First-principles data

We ran WC on tetragonal K₄I₂BrCl (#139) and found that its me* is 0.32 m_e.
When the (0001) surface of corundum-type In₂O₃ (#167) (thickness t = 7.4 Å) is calculated with PBE+D3(BJ), the theoretical Eg^dir is 1.502 eV. Measurements on In2O3 (Ia-3) find an optical gap of 3.75 eV (direct, undoped).